Calculated properties

| compound | case | method | remark | result |
|---|---|---|---|---|
| Si0.5Ge0.5(100) (2×1) reconstruction with one F on each atom of the dimers | etch step F(g) → F (on its neighbour Si), with the surface's Si-Si parted (the first reaction of F• near the Ge-Si dimer bond of (*Ge)2(*SiF)GeF), periodic surface cell, 1.22 nm² in area | rev-vdW-DF2//r²SCAN+rVV10 | r2SCAN+rVV10 missed its lab check on barriers; a barrierless path may exist; a lower path may exist; another bond may react more easily; its electronic state is in doubt; one random arrangement of the alloy; semilocal DFT tends to lower or remove radicals' barriers; the etchant has already bound at the start; the saddle may be that of another motion | activation energy from the initial state 0.25 eV; apparent activation barrier relative to the separated reactants -3.20 eV |
| 2×1-reconstructed Si(100) with both atoms of each dimer terminated by one Cl apiece | reaction Cl* + SiH3Me → H* + SiH2MeCl (SiH3Me = methylsilane), 1.18 nm² of surface per supercell | rev-vdW-DF2//r²SCAN+rVV10 | r2SCAN+rVV10 missed its lab check on barriers | surface reaction barrier starting from the adsorbed state 1.41 eV; ΔE_TS (vs. separated reactants) 1.23 eV |
| α-cristobalite SiO2(101) with single silanols (one OH per surface Si) at 4.9 per nm² | reaction O-Mg(C5H5)* + NH3 → O-Mg(NH2)* + CpH (co-reactant's ligand exchange; following O-H* + MgCp2 → O-Mg(C5H5)* + CpH; the grafted Mg is bonded to one O and one OH of the surface), slab model with a 1.63 nm² lateral cell | ωB97M-V//r²SCAN+rVV10 | r2SCAN+rVV10 missed its lab check on barriers | barrier height referenced to the adsorbed state 1.66 eV; relative energy of the transition state (zero = separated reactants) 0.57 eV |
| hydrogen-terminated 4H-SiC (0001) with bilayer-height steps | reaction SiCl2(g) + H* → SiHCl2* (insertion in a surface bond) at a surface C atom at a step's edge, slab model with a 2.62 nm² lateral cell | ωB97M-V//r²SCAN+rVV10 | not checked against measurements | barrier height referenced to the adsorbed state 2.58 eV; relative energy of the transition state (zero = separated reactants) 2.11 eV; reverse barrier height E_b,rev 3.36 eV; E_a,overall (largest energy increase from any state to a later one) 2.58 eV |
| amorphous Si3N4 with 4.3 F and 4.3 NH per nm² | reaction SiMe3(NMe2) → SiMe3* + NMe2* (opening one of the surface's Si-N bonds; SiMe3(NMe2) = (dimethylamino)trimethylsilane), 1.16 nm² cell | ωB97M-V//r²SCAN+rVV10 | r2SCAN+rVV10 missed its lab check on barriers; its edge-sharing tetrahedra may be unusually reactive; one patch of a glass that a learned potential made; the saddle covers only part of the step; the slab has a lower form | surface reaction barrier starting from the adsorbed state 1.03 eV; ΔE_TS (vs. separated reactants) 0.20 eV |
| Mo(110) + 3.6 Br nm⁻² (terrace) | etch step *MoBr + *Br → MoBr2(g) (the Mo is an adatom, and takes Br from the terrace), periodic surface cell, 1.12 nm² in area | RPBE//r²SCAN+rVV10 | not checked against measurements | activation barrier 0.10 eV; reverse barrier from the adsorbed products 0.32 eV |
| bare TiN(100) slab | reaction Ru(dmbd)(CO)3 → Ru(dmbd)(CO)2* + CO* (Ru(dmbd)(CO)3 = tricarbonyl(2,3-dimethylbutadiene)ruthenium) at a full inhibitor layer of acetic acid (bound by AcOH → C2H3O2* + ½ H2; 5.6 per nm²), 1.78 nm² of surface per supercell | optB88-vdW//r²SCAN+rVV10 | not checked against measurements; from a constrained structure, not a true saddle; its electronic state is in doubt | surface reaction barrier starting from the adsorbed state 3.35 eV |
| hydrogen-covered germanium (111) surface | reaction Si2H6(g) + H* → SiH3* + SiH4(g) (exchange with a surface group; the molecule's Si atom gives one of its own H atoms to the leaving group, and takes the surface's) at a surface Ge atom, slab model with a 1.25 nm² lateral cell | ωB97M-V//r²SCAN+rVV10 | not checked against measurements; a higher saddle may lie on the way | barrier height referenced to the adsorbed state 1.68 eV; relative energy of the transition state (zero = separated reactants) 1.41 eV; reverse barrier from the adsorbed products 2.09 eV; overall energy barrier including desorption (largest rise from any state to a later one) 1.68 eV |
| a-HfO2 with a surface OH coverage of 6.7 per nm² | reaction Ru(PhEt)(Et-chd) → Ru(PhEt)* + Et-chd (Ru(PhEt)(Et-chd) = (1-ethyl-1,4-cyclohexadiene)(ethylbenzene)ruthenium), 1.19 nm² of surface per supercell | rev-vdW-DF2//r²SCAN+rVV10 | r2SCAN+rVV10 missed its lab check on barriers; a higher saddle may lie on the way; a lower path may exist; a structure isn't fully relaxed; crowded by its periodic images; one patch of a glass that a learned potential made; the saddle may be that of another motion | surface reaction barrier starting from the adsorbed state 2.68 eV |
| a-TiO2 with a surface OH coverage of 4.1 per nm² | reaction TiCl4 → TiCl3* + Cl*, 1.46 nm² of surface per supercell | ωB97M-V//r²SCAN+rVV10 | r2SCAN+rVV10 missed its lab check on barriers; one patch of a glass that a learned potential made; the adsorbed molecule has a nearly broken bond | surface reaction barrier starting from the adsorbed state 0.57 eV |
| bare bixbyite In2O3(111) | reaction SiMe3(NMe2) → SiMe3* + NMe2* (dissociative adsorption), slab model with a 1.78 nm² lateral cell | RPBE//r²SCAN+rVV10 | r2SCAN+rVV10 missed its lab check on barriers | barrier height referenced to the adsorbed state 0.92 eV; relative energy of the transition state (zero = separated reactants) 1.27 eV; reverse barrier height E_b,rev 1.47 eV; E_a,overall (largest energy increase from any state to a later one) 1.27 eV |
| amorphous Al2O3 with 7.2 F per nm² | reaction F* + HfCl4 → Cl* + HfFCl3, 1.11 nm² cell | HSE06-D3(BJ)//r²SCAN+rVV10 | r2SCAN+rVV10 missed its lab check on barriers; a higher saddle may lie on the way; a lower path may exist; includes a rearrangement of the surface; one patch of a glass that a learned potential made; other bonds change too; the saddle may be that of another motion; the slab has a lower form | surface reaction barrier starting from the adsorbed state 0.86 eV |
| a-Ta2O5 with a surface OH coverage of 4.7 per nm² | reaction Hf(NMe2)4 → Hf(NMe2)3* + NMe2* (Hf(NMe2)4 = tetrakis(dimethylamido)hafnium), 1.27 nm² of surface per supercell | ωB97M-V//r²SCAN+rVV10 | r2SCAN+rVV10 missed its lab check on barriers; crowded by its periodic images; one patch of a glass that a learned potential made; the slab has a lower form | surface reaction barrier starting from the adsorbed state 0.30 eV; ΔE_TS (vs. separated reactants) -2.00 eV |
| bare Ru(0001) | reaction toluidine → C7H8N* + H* (by C-H scission; toluidine = p-toluidine), 1.01 nm² cell | optB88-vdW//r²SCAN+rVV10 | r2SCAN+rVV10 missed its lab check on barriers | surface reaction barrier starting from the adsorbed state 0.86 eV; ΔE_TS (vs. separated reactants) -2.00 eV |
| Cu(100) with 1.0 Cl per nm² on its terrace | etch step *Cu + *Cl → CuCl(g) (the Cu is an adatom, and takes Cl from the terrace), 1.01 nm² cell | r²SCAN+rVV10 | not checked against measurements; a higher saddle may lie on the way | activation barrier 0.23 eV; reverse barrier from the adsorbed products 0.08 eV; overall barrier including desorption (largest rise from any state to a later one) 3.40 eV |